Computed values

When the (100) surface plane of AgYS2 (P2/m) (6.5 Å film) is calculated with DFT (PBEsol), the ionization energy is 5.0 eV. When the (11-20) surface plane of InNi2Co2Sb (P-6m2) (4.2 Å film) is calculated with r2SCAN meta-GGA (remark: not the ground state; doubtful), the work function is 4.4 eV. When AlSc4N3 (P63/mmc) is calculated with HSE06 hybrid DFT, the elastic constant C33 is 300.4 GPa, the elastic constant C44 is 105.9 GPa and the Poisson's ratio (Hill average) is 0.194. We ran DFT (PBEsol) on the (001) surface of Pd2Au (C2/c) (6.9 Å film) and found that its density of states within about 0.2 eV of the Fermi level is 1.791 states/eV per atom. We ran PET-OMat-S (machine-learned potential) on Pt3RhV2 (Pmm2) (remark: without LO-TO splitting) and found that its highest zone-center phonon frequency is 229 cm-1. We ran PET-OMat-S (machine-learned potential) on NiCoPdPt3Si6 (Pm) and found that its transverse speed of sound in a polycrystal is 2.483 km/s and its elastic Debye temperature is 347.1 K. When ordered Cu2SiTe0.5Se2.5 (P1) is calculated with r2SCAN meta-GGA, the formation energy is -0.3 eV/atom. We ran r2SCAN meta-GGA on Cr(Co) in Pt3Co (Pm-3m) (1 in 8) (remark: doubtful: it includes the strain energy of another functional's geometry) and found that its substitution energy is -0.7 eV. When Sb(Si) in Ni2LiSi (Fm-3m) (1 in 8) is calculated with DFT (PBEsol), the density of states within about 0.4 eV of the Fermi level is 0.551 states/eV per atom. We ran r2SCAN+rVV10 on Cu(Pb) in Cd3PbSSe3 (Pmm2) (1 in 4) (remark: doubtful: it includes the strain energy of another functional's geometry) and found that its substitution energy is 0.5 eV. We ran DFT (PBEsol) on the (110) surface plane of PtNbSi (Pnma) (6.6 Å film) (remark: doubtful: this method may have relaxed the cell to another structure than the given one) and found that its work function is 4.4 eV. We ran HSE06 hybrid DFT on Nb2Ru2C3 (P-1) and found that its density of states within about 0.4 eV of the Fermi level is 0.281 states/eV per atom. When neutral Vac(K) in ScKSeTe (R3m) (28-atom cell, from the pure elements) is calculated with DFT-LDA (remark: doubtful: it includes the strain energy of another functional's geometry), the formation energy is 2.7 eV. When an isolated sheet of BiZnCu (Cmcm) (1 layer) is calculated with rVV10, the formation energy is 0.1 eV/atom. When ordered Sc1.5In0.5ZnN (Amm2) is calculated with DFT (PBEsol), the volume is 15 Å³/atom. When P(O) (next to 2 Ca and 4 Sr) in ordered Sr0.75Ca0.25O (Pm-3m) (1 in 16) is calculated with r2SCAN meta-GGA, the lattice constant a is 5.167 Å, the mean distance from the doped site to its 6 nearest neighbours is 2.786 Å and the change in volume per atom is 5.126 %. When Co substituting for Cu in ScAgCuIn (F-43m) (1 in 8) is calculated with DFT (PBEsol), the lattice constant a is 6.505 Å, the mean distance from the doped site to its 8 nearest neighbours is 2.780 Å and the change in volume per atom is -0.393 %. We ran DFT (PBEsol) on Pd2Ag2Al (I4/mmm) and found that its volume is 15 Å³/atom. When Pt2SnHfS8 (Cm) is calculated with r2SCAN+D3(BJ), the lattice constant a is 23.41 Å, the lattice constant b is 3.592 Å and the lattice constant c is 6.104 Å. We ran MACE-MPA-0 (machine-learned potential) on ordered Cs0.25Rb0.75ScS2 (R3m) and found that its formation energy is -1.7 eV/atom. We ran DFT (PBEsol) on Si(Al) (site 1 of 4) in Al7Cu2Ag5 (P-6m2) (3.57% Si) and found that its density of states within about 0.4 eV of the Fermi level is 0.269 states/eV per atom. We ran r2SCAN meta-GGA on Nb substituting for Ti (site 4 of 4) in Ti8CN4 (P-4m2) (1 in 16) and found that its density of states within about 0.4 eV of the Fermi level is 0.524 states/eV per atom. We ran HSE06 hybrid DFT on a neutral Pd-on-In antisite in Ti2Pd2InSb (Fdd2) (24-atom cell) (remark: doubtful: the moment doesn't fit the electron count, so bands are partly filled on this k-mesh) and found that its calculated gap between filled and empty levels is 0.000 eV, its net spin moment of the cell is 1.5 μB and its largest spin moment on one atom is 0.556 μB. We ran PET-OMAD-S (machine-learned potential) on Zn(In) in InPt2Ba5 (Fmmm) (1 in 4) and found that its substitution energy is 0.9 eV. When Br(O) (4-fold site) in Zr3GeO8 (Fmm2) (1 in 16) is calculated with rSCAN, the calculated widest gap near the Fermi level is 2.847 eV and the calculated gap between filled and empty levels is 0.799 eV. When Se(P) in Al3InN3P (P3m1) (1 in 4) is calculated with DFT-LDA, the density of states within about 0.4 eV of the Fermi level is 0.078 states/eV per atom. We ran DFT-LDA on the (10-10) surface plane of Al4AgYGe2 (R-3m) (3.6 Å film) and found that its density of states within about 0.2 eV of the Fermi level is 0.591 states/eV per atom. We ran WC on TiCuGa (P-62m) and found that its calculated band gap is 0.0 eV. When the (110) surface plane of FeTa5 (P4/mmm) (6.7 Å film) is calculated with PBEsol+DMFT, the largest lasting moment of a d shell in the paramagnet is 0.812 μB, the largest instantaneous moment of a d shell is 1.891 μB and the mass enhancement of the quasiparticles is 1.156. We ran HISS on Ga3RhIr2Fe3Ti2Hf (Cm) and found that its calculated band gap is 1.5 eV. When a neutral Co vacancy in TiCo2B4 (Immm) (35-atom cell, from the pure elements) is calculated with HSE06 hybrid DFT (remark: doubtful: it includes the strain energy of another functional's geometry), the formation energy is 2.3 eV. We ran r2SCAN meta-GGA on neutral Vac(Ag) in AuAgBa2As2 (P-6m2) (24-atom cell) and found that its density of states within about 0.4 eV of the Fermi level is 0.208 states/eV per atom.